Calculated properties

formula, system, method, remark, Arrhenius activation energy in the forward direction at 250 °C [eV], log10 of the forward rate constant in s⁻¹ at 250 °C, "log10 of the site-normalized forward reaction rate in s⁻¹ at 250 °C, treating the reaction as irreversible"
clean (110) facet of W, "reaction C11H26NSi* → C8H17* + C3H9NSi* at a full inhibitor layer of (dimethylamino)dimethyl(octyl)silane (bound by SiMe2(nOct)(NMe2) → SiC11H26N* + CH3*; 1.3 per nm²), A = 1.48 nm² per cell", transition-state theory on optB88-vdW//r²SCAN+rVV10, r2SCAN+rVV10 missed its lab check on layers' densities and losses; an unconfirmed saddle; the saddle may be that of another motion; with estimated vibrations, 0.68, 6.9, 6.9